{"compound": "Ti2TaZrN4", "space_group": "I4/mmm, No. 139", "method": "HISS+SOC", "mean density of states in a window of roughly ±0.2 eV centred on E_F [states/eV per atom]": 0.339}
{"compound": "TiNb2Si2C5", "space_group": "P3m1, No. 156", "method": "PBEsol", "mean density of states in a window of roughly ±0.2 eV centred on E_F [states/eV per atom]": 0.373, "Hill shear modulus [GPa]": 73.17, "modulus of elasticity (Hill average) [GPa]": 195.7, "elastic stiffness c11 [GPa]": 343.2, "elastic stiffness c12 [GPa]": 114.9, "elastic stiffness c13 [GPa]": 127.2}
{"compound": "HfPd3", "space_group": "Pm-3m, No. 221", "method": "optPBE-vdW", "mean density of states in a window of roughly ±0.2 eV centred on E_F [states/eV per atom]": 0.385, "⟨v_F⟩ [10⁵ m/s]": 2.315}
{"compound": "ordered In0.8Ga0.2As0.2Sb0.8", "space_group": "R3m, No. 160", "system": "under 1.5 GPa pressure", "method": "LDA", "mean density of states in a window of roughly ±0.2 eV centred on E_F [states/eV per atom]": 0.050}